Within r2SCAN+rVV10, trigonal AlSiSe3 (space group P-31m) is found to have a density of 4.25 g/cm³, an energy above competing phases of 1 meV/atom and a cohesive energy of 4.06 eV/atom.

Within r2SCAN+U, monoclinic NiSiB2O6 (space group C2/c) is found to have a density of 4.30 g/cm³ and an energy above competing phases of 157 meV/atom.

Within r²SCAN, FeTa3N6 (space group Cm) is found to have a density of 8.14 g/cm³, an energy above competing phases of 103 meV/atom and a cohesive energy of 6.67 eV/atom.

Experiment gives GeS2 (orthorhombic, Fdd2) a density of 3.01 g/cm³ (298 K). Experiment gives GeS2 (phase not stated) a cohesive energy of 3.63 eV per atom (heats of formation). monoclinic germanium disulfide (space group Cc) was studied in r2SCAN+rVV10, where its density equals 3.01 g/cm³ and its cohesive energy equals 3.60 eV/atom.

trigonal CuAgC (space group P-3) was studied in r²SCAN, where its density equals 7.86 g/cm³, its energy above competing phases equals 54 meV/atom, its cohesive energy equals 4.74 eV/atom and its states at Fermi level equals 0.19 per eV per atom.

Experiment gives Ba2SiTe4 (P21/m) a density of 5.2 g/cm³ (monoclinic, calculated from lattice parameters, X-ray). Within r²SCAN, monoclinic Ba2SiTe4 (space group P2_1/m) is found to have a density of 5.05 g/cm³, an energy above competing phases of -4 meV/atom and a cohesive energy of 3.83 eV/atom.

Within r2SCAN+rVV10, tetragonal Hf3P4 (space group P4/nmm) is found to have a density of 8.81 g/cm³, an energy above competing phases of 66 meV/atom, a cohesive energy of 6.11 eV/atom and a states at Fermi level of 0.30 per eV per atom.

monoclinic CuAu2TiSe4 (space group P2/m) was studied in r2SCAN+rVV10, where its density equals 7.74 g/cm³, its energy above competing phases equals 55 meV/atom, its cohesive energy equals 3.94 eV/atom and its states at Fermi level equals 0.14 per eV per atom.